- BiCuP₂S₆ (#148): r²SCAN+rVV10 bulk modulus 29 GPa
- Ta₄N₅ (#87): r²SCAN, Reuss's bound at 300 K bulk modulus (Reuss bound) at 300 K calculated with r²SCAN 300.1 GPa